DFT results

## cubic HfCu<sub>4</sub>Al (F-43m, No. 216), substitutional Ag impurity at the Cu site, 1 of 16 replaced
r2SCAN results
unit-cell parameter a: 6.930 Å
average bond length at the dopant site (6 nearest neighbors): 2.530 Å
ΔV<sub>atom</sub>/V<sub>atom</sub>: 2.136 %

## tetragonal Mg<sub>3</sub>AuZn<sub>2</sub> (P4/mmm, No. 123), substitutional Cd impurity at the Zn site, 1 of 8 replaced
r2SCAN results
unit-cell parameter a: 3.304 Å
c-axis lattice parameter: 9.681 Å
average bond length at the dopant site (14 nearest neighbors): 3.070 Å
ΔV<sub>atom</sub>/V<sub>atom</sub>: 1.705 %

## monoclinic Ge<sub>2</sub>Si<sub>13</sub>C (Cm, No. 8)
r2SCAN results
unit-cell parameter a: 16.44 Å
cell parameter along the b axis: 3.774 Å
c-axis lattice parameter: 12.53 Å

## monoclinic SrAlNbO<sub>5</sub> (C2/c, No. 15)
HSE06 results
unit-cell parameter a: 6.894 Å
cell parameter along the b axis: 9.112 Å
c-axis lattice parameter: 7.438 Å
theoretical density: 4.500 g/cc
mean NN distance: 1.898 Å
conventional-cell β: 114.8 deg

## orthorhombic YFeIn<sub>5</sub> (Pmmm, No. 47), substitutional Hf impurity at the Y site, 1 of 4 replaced
PBEsol results
unit-cell parameter a: 4.505 Å
cell parameter along the b axis: 4.502 Å
c-axis lattice parameter: 7.409 Å
average bond length at the dopant site (12 nearest neighbors): 3.157 Å
ΔV<sub>atom</sub>/V<sub>atom</sub>: -1.702 %

## hexagonal HfNbN<sub>2</sub> (P-6m2, No. 187), substitutional B impurity at the N site (next to 3 Hf and 3 Nb), 1 of 24 replaced
r2SCAN results
unit-cell parameter a: 3.067 Å
c-axis lattice parameter: 16.48 Å
average bond length at the dopant site (6 nearest neighbors): 2.243 Å
ΔV<sub>atom</sub>/V<sub>atom</sub>: 0.646 %

## Cs3CoCl5 (I4/mcm), Br substituting for Cl (next to 1 Co), 1 in 20
HSE06 results
unit-cell parameter a: 9.406 Å
c-axis lattice parameter: 14.76 Å
mean separation between the doped site and its nearest neighbour (NN): 2.416 Å
ΔV<sub>atom</sub>/V<sub>atom</sub>: 0.751 %

## monoclinic Al<sub>3</sub>B<sub>3</sub>P<sub>4</sub>As<sub>2</sub> (Cm, No. 8), substitutional Cd impurity at the Al site (site 1 of 3), 1 of 6 replaced
r2SCAN results
unit-cell parameter a: 19.29 Å
cell parameter along the b axis: 3.535 Å
c-axis lattice parameter: 6.236 Å
average bond length at the dopant site (4 nearest neighbors): 2.488 Å
ΔV<sub>atom</sub>/V<sub>atom</sub>: 0.699 %